Calculated properties

first intermediate in the aqueous cleavage of the Si-N bond of Si(CH3)2(NH2)-NHSiH3 (a cluster model of SiCN) by water (helped by H3PO4), 3 further explicit waters, etchant at 1 mol/L, associative path; at this point: adduct
functional: ωB97M-V/SMD//B3LYP-D4
WBI of the Si–N bond to the leaving group: 0.75
IAO-derived charge of the silicon center: 1.56 e
IAO charge q(N) of the leaving atom: -1.14 e
new-bond Si–O Wiberg index: 0.37

quartz (SiO2) (P3221, no. 154), As dopant on a Si site
functional: r²SCAN with HSE06 band edges
remark: a charge may not be stable; this method missed its lab check on levels
no-phonon line energy for hole trapping by the defect in charge state 0: 4.24 eV
Franck–Condon shift for hole capture at charge 0: 2.49 eV
average phonon energy for hole capture in charge state 0: 65 meV
HR factor S, lower limit (h⁺ capture, charge state 0): 38.5
classical nonradiative hole-trapping barrier (defect charge 0 before capture): 0.31 eV
PL band width W(300 K) for hole capture by the 0 state: 1.03 eV

bare Cu(111), reaction [I]* + HfCp(NMe2)3 → NMe2* + [I]Hf(C5H5)(NMe2)2 (HfCp(NMe2)3 = (cyclopentadienyl)tris(dimethylamido)hafnium) at a full inhibitor layer of iodoethane (bound by EtI → C2H5* + I*; 2.7 per nm²), 1.48 nm² cell
functional: rev-vdW-DF2//r²SCAN+rVV10
remark: not checked against measurements
reaction energy from the separated reactants to the separated products: 1.06 eV

SiI3N(CH3)2 adsorbed on Si-terminated C49-TiSi2(021) (axes a < c < b)
functional: rev-vdW-DF2
remark: some starts fell apart, so it may be short-lived
ΔE_ZPE,ads: 0.01 eV
q_Bader(ads): -0.22 e
adsorption-induced work function change at a coverage of one adsorbate per 1.36 nm²: -0.31 eV
upper end of the adsorbate's harmonic vibrational spectrum: 3033 cm-1

NiAl (Pm-3m, no. 221), Cr dopant on a Ni site
functional: r²SCAN + defect scattering theory
remark: not checked against measurements; the functionals differ widely
Δρ_0/c in the dilute limit: 7.74 μΩ cm per at.%

Al2O3(0001) (α phase, bare surface), reaction AlCl3(py)* + pyridine(g) → AlCl3(py)2* (py = pyridine) at a top Al atom (originally bonded to 3 O), cell area 1.37 nm²
functional: HSE06-D3(BJ)//r²SCAN+rVV10
remark: not checked against measurements; a state may be metastable; crowded by its periodic images
ΔE of ligand uptake: -1.13 eV

H–Si(110) (one Si–H bond per top-layer atom), C atom (in C3H9Si; bonded to 3 H and Si; one of 3 alike) of the adsorbed product of the step Si-H* + SiMe3(NMe2) → Si-SiMe3* + HNMe2, at a coverage of 0.80/nm²
functional: r²SCAN+rVV10
remark: the product may have lower forms
carbon–hydrogen bond length: 1.09 Å
carbon–silicon bond length: 1.88 Å
vertical offset Δz from the highest non-H atom of the pre-adsorption surface: 3.3 Å

ordinary Al–O bond in the vicinity of the interface of amorphous Al2O3 on amorphous InGaZnO4, 0.1 Å into the amorphous InGaZnO4 from interface 1, total charge 0, reaction: Al-O + H2 → Al-H + H-O
functional: HISS
remark: one path at one site in one model; the bonds that change differ from those named; not checked against measurements
energy change of the reaction (products minus reactants): 1.72 eV

one platinum atom incorporated on the silicon sublattice in the outermost plane of the silicon-terminated (111) face of NiSi2
functional: rev-vdW-DF2
remark: this method missed its lab check on pure metals
Pt_Si defect formation energy with chemical potentials from solid Pt and solid Si: 0.66 eV
energy of the impurity at this site relative to the same kind of site 4.6 Å deep (negative means more stable here): 1.30 eV

a free-standing (001) film of 6 cation layers cut from polar orthorhombic (Pca21) HfO2, polar axis c, with 2 HCl taken up on each face per 26 Å² cell, faces named by its polarization as cut
functional: LDA on r²SCAN+rVV10 geometries
remark: not checked against measurements; the film left that phase as it relaxed, and what it became depends on the search
surface excess energy per unit area relative to the parent crystal and gaseous HCl at 0 K, averaged over both sides: -0.455 J/m²
formation energy relative to monoclinic P21/c bulk and gas-phase HCl at 0 K: -75.5 meV per cation

SiC (P63mc), 4H polytype, in compression along [10-10], other stresses relaxed
functional: DFT-r2SCAN
minimum Christoffel stiffness over all directions and polarizations (16% strain in compression): 38.8 GPa

Hf(MeCp)2Me(OMe) adsorbed on W(110), with half a layer of O in threefold hollows (2×1), coverage 0.59 per nm², reacted: split into HfC13H17O (on O) and CH3 (on W), 1 Hf-C bond opened
functional: vdW-DF2
remark: not checked against measurements; other products may be lower
reactive adsorption energy from the gas (negative if exothermic): -1.33 eV

one excess Ge atom in hydrogenated a-SiN at 20 at.% H, averaged over the lowest-energy site in each cell
functional: DFT-r2SCAN
remark: not checked against measurements; the glass is a bond-switching model; the guest binds to a flaw of the glass in some cells; a charge between them is left out, as it didn't stay on the guest; inside a band
E(4+/2+) - E_VBM: -0.67 eV

O3 on an initially clean (100) surface of Si0.5Ge0.5 with tilted (buckled) dimers in a p(2×2) arrangement, coverage 0.82 per nm², reacted: split into 3 × O (on Si), 2 O-O bonds opened
functional: ωB97M-V//r²SCAN+rVV10
remark: the same calculation in r2SCAN+rVV10 missed its lab check; one random arrangement of the alloy; other products may be lower
reactive adsorption energy from the gas (negative if exothermic): -14.14 eV

thin melt-quenched Ru film on MnP-structured NiSi(010), layer areal density 30 atoms/nm², average of 2 samples, 114 Å² in-plane cell
functional: PBEsol + Boltzmann transport
remark: the same calculation in r2SCAN missed its lab check on pure metals; a learned potential made the layer; so thin a layer can crystallize, which makes the result depend on the cell
diffuse scattering fraction 1 - p (0 for specular scattering): 0.835
resistivity size-effect coefficient per surface, Δρ × t, thick-film limit, average over current directions: 18.15 μΩ cm nm
surface-scattering contribution to the resistivity–thickness product per surface, thick-film limit, current along [100]: 13.61 μΩ cm nm
surface-scattering contribution to the resistivity–thickness product per surface, thick-film limit, current along [001]: 22.67 μΩ cm nm

ferroelectric LiNbO3 (R3c), Hf on Li's site
functional: DFT-r2SCAN
remark: this charge state isn't settled
shortest Hf–O separation, defect charge +2: 2.00 Å
displacement of Hf from the lattice site in charge state +2: 0.03 Å